La2PtO4 (Cmce, #64); DFT-HSE06; double refraction at 193 nm calculated from HSE06 hybrid-functional bands: 0.126; n(193 nm, HSE06): 2.58
Cs2TaCl4F2 (C2/m); DFT-HSE06; double refraction at 193 nm calculated from HSE06 hybrid-functional bands: 0.124; n(193 nm, HSE06): 1.95